Computed values

formula & system & method & remark & result \\
\hline
clean (100) face of silicon with p(2×2)-ordered buckled dimers & band of the symmetric C-H stretch of CH3 bonded to C (4 modes per cell) at the reacting site after the step Hf(NEtMe)4 → Hf(NEtMe)3* + NEtMe*, 1.2 nm² cell & r²SCAN+rVV10 & not checked against measurements; this method's intensities are noisy on Si and Ge, and weak ones by twofold or more; the product may have lower forms & infrared band strength per cell for out-of-plane polarisation 23 km/mol \\
O-terminated TiN(111) (1 ML of O on the sites of the next N layer, with H on one third of the O atoms) & C atom (bonded to H, O and C, and to Ti of the surface) of intact adsorbed benzaldehyde, coverage 1.08 per nm² & RPBE ΔSCF on r²SCAN+rVV10 geometries & not checked against measurements; an idealized termination; a bond of the surface opens & core-level C 1s binding-energy shift (relative to C bonded to H, O and C in gaseous benzaldehyde, after adding the adsorbate-free surface's work function) -4.59 eV \\